Calculated properties

r²SCAN predicts that a nickel atom occupying a germanium lattice site (NiGe) in D03 Fe₃Ge (substitution level 1/8) has a density of states N(E) averaged over approximately EF ± 0.4 eV of 0.804 states/eV per atom, a spin polarization P close to the Fermi level of -54.95 %, a total spin magnetic moment of the cell of 60.5 μ_B and a largest atomic spin magnetic moment of 2.740 μ_B.